Calculated properties

When HfZrN2S [Cm] is calculated with MACE-MPA-0+D3(BJ) (machine-learned potential), the shear modulus (Hill average) is 59.47 GPa, the Young's modulus (Hill average) is 159.3 GPa, the highest zone-centre vibration of the computed cell is 598.5 cm⁻¹, the Poisson's ratio (Hill average) is 0.340, the longitudinal speed of sound in a polycrystal is 5.570 km/s and the transverse speed of sound in a polycrystal is 2.745 km/s.
When a (11-20)-oriented surface of trigonal MgBeO2 [P3m1, #156] (13.5 Å slab) is calculated with HSE06@PBE, the calculated smallest direct gap is 5.039 eV.
We ran HSE06@PBE on a sheet of Bi3SbTe6 [Pm] (2 layers) and found that its ionization potential is 4.97 eV.
We ran PBEsol on B_C (next to 3 Si and 1 W) in trigonal WSiC2 [P3m1, #156] (1-in-18 replacement) and found that its substitution energy is 0.81 eV.
When neutral V_Pt in orthorhombic platinum silicide [Pnma, #62] (32-atom host supercell) is calculated with PBEsol, the density of states within about 0.4 eV of the Fermi level is 0.247 states/eV per atom.
We ran HSE06@PBE on a sheet of 14H-CdI2 [P3m1] (3 layers) and found that its calculated band gap is 3.17 eV. Experimentally, bulk CdI2 (hexagonal) has a band gap of 3.47 eV.
We ran r2SCAN+rVV10 on monoclinic ordered TiMo0.5W0.5Ge2Si2 [C2, #5] and found that its density of states within about 0.4 eV of the Fermi level is 0.345 states/eV per atom.
We ran PBEsol on a (010)-oriented surface of monoclinic Te2GeO6 [P21/c, #14] (13.8 Å slab) and found that its ionization potential is 6.79 eV.
When a (010)-oriented surface of orthorhombic PtPdGe2 [Pmn21, #31] (17.2 Å slab) is calculated with LDA, the work function is 4.93 eV.
We ran r2SCAN on a sheet of VSe2 (vanadium diselenide) (biaxial strain ε∥ = +1.6%) and found that its density of states within about 0.4 eV of the Fermi level is 0.466 states/eV per atom, its spin polarisation near the Fermi level is 54.28 % and its largest spin moment on one atom is 1.107 μB.
When a sheet of CdH2O2 [P-3m1] (3 layers) is calculated with r2SCAN+rVV10, the ionization potential is 4.50 eV.
When a neutral Ge vacancy (next to 3 Ge and 1 Sn) in SnSiGe2 [P3m1] (36-atom cell, from the pure elements) is calculated with r2SCAN (remark: doubtful: it includes the strain energy of another functional's geometry), the defect formation energy is 2.46 eV.
We ran PBEsol on SbSI [P21/m] and found that its energy of formation is -0.43 eV per atom. Measurements on SbSI (phase not stated) find a formation enthalpy of -25.4 kcal/mol (vapour pressure measurement).
We ran r2SCAN on trigonal BaI2 (barium iodide) [P31m, #157] and found that its calculated widest gap near the Fermi level is 3.482 eV and its calculated gap between filled and empty levels is 3.482 eV.
We ran PBEsol on cubic ordered Al0.75Ga0.25P [P-43m, #215] and found that its mean electronic relative permittivity is 8.893, its long-wavelength refractive index (mean over directions) is 2.982 and its birefringence (extraordinary less ordinary index) is 0.000.
We ran PBEsol on a sheet of BiSb3Se3STe2 (remark: doubtful: it includes the strain energy of another functional's geometry) and found that its energy of mixing from BiSb3Se4Te2 and BiSb3S4Te2 as such sheets is 0.895 meV/atom.
We ran AM05 on tetragonal Fe2Co6PdPtNi6 [I4mm, #107] (remark: doubtful: it includes the strain energy of another functional's geometry) and found that its energy of formation is 0.01 eV per atom.
When neutral V_N (next to 4 Al and 2 Sc) in tetragonal ordered Sc0.5Al0.5N [P4/mmm, #123] (64-atom simulation cell, with respect to the elemental phases) is calculated with LDA (remark: doubtful: it includes the strain energy of another functional's geometry), the defect formation energy is 3.98 eV.
We ran rSCAN on neutral V_O (next to 2 Ti) in monoclinic ordered PbZr0.5Ti0.5O3 [Pm, #6] (30-atom simulation cell, with respect to the elemental phases) (remark: doubtful: it includes the strain energy of another functional's geometry) and found that its defect formation energy is 5.07 eV.
We ran RPBE on Cu_Mn in monoclinic MgMnSeTe [Pm, #6] (1-in-8 replacement) (remark: doubtful: the moment doesn't fit the electron count, so bands are partly filled on this k-mesh) and found that its net spin moment of the cell is 4.432 μB and its largest spin moment on one atom is 4.455 μB.
We ran r2SCAN on a (100)-oriented surface of monoclinic CoAl6 [C2/m, #12] (8.6 Å slab) and found that its work function is 4.18 eV.
When a (10-10)-oriented surface of trigonal MnZnSe2 [P-3m1, #164] (9.8 Å slab) is calculated with LDA (remark: doubtful: it includes the strain energy of another functional's geometry), the surface energy is 0.63 J/m².
When a neutral Sb vacancy (site 3 of 4) in Sb4SSe3Te2 [P1] (30-atom cell, from the pure elements) is calculated with rev-vdW-DF2, the defect formation energy is 1.87 eV.
We ran PBEsol on a (100)-oriented surface of orthorhombic ordered Sn0.5Si0.5O2 [Pmn21, #31] (4.4 Å slab) and found that its electron affinity is 6.82 eV.